With r2SCAN, we obtain for Cd4Ru3FeSc8 (space group No. 221) a bulk modulus K of 101 GPa.
With r2SCAN+U+rVV10, we obtain for Co8TeO10 (space group I-4m2) a G of 19 GPa and an elastic modulus of 53 GPa.
Calculations on AlIn2 (space group No. 2) with r2SCAN yield an E_f of 0.01 eV/atom.
With PBEsol, we obtain for a (010)-oriented surface of CdPo (space group No. 58) an ionization potential (IP) of 5.03 eV.
With r2SCAN, we obtain for FeAsTe (space group P21/c) a volume per atom of 17.9 Å³/atom.
With derived from VASP (r2SCAN) and from the RPA on formation and cohesion (on r2SCAN's orbitals), we obtain for Ni3MgO6 (space group No. 65) an unsigned error in the DFT E_form relative to RPA of 0.12 eV/atom.
Calculations on Bi2O7Se (space group No. 4) with r2SCAN yield a G of 26 GPa and an elastic modulus of 66 GPa.
Calculations on PtMn5As2 (space group No. 139) with r2SCAN+rVV10 yield a volume per atom of 15.5 Å³/atom.
With r2SCAN+rVV10, we obtain for Y2Ni2S5 (space group Immm) a calculated band gap of 0.00 eV.
Calculations on RuFeY2C2 (space group No. 47) (double counting: fixed, bands: r2scan, kelvin: 600) with r2SCAN+DMFT at 600 K with a fixed double counting, paramagnetic yield a DMFT bandgap E_g in the PM phase of 0.0 eV, a largest dynamically screened local magnetic moment along a single axis in the paramagnetic phase (DMFT) of 0.86 μB and a largest DMFT instantaneous on-site magnetic moment (z component) of 1.89 μB.
With r2SCAN, we obtain for Mn5TcCr4H10 (space group No. 123) a maximum on-site magnetic moment of 2.63 μB, a magnetic polarization J of 0.00 T and an abs((N_↑ − N_↓)/(N_↑ + N_↓)) at E_F of 0.00 %.
Calculations on Sc8Ti10N21 (space group C2/m) with r2SCAN yield a density of 4.40 g/cm³, an E_compound − E_competing phases of 48 meV/atom, a cohesive energy per atom of 6.47 eV/atom and a density of states at the Fermi level of 0.10 per eV per atom.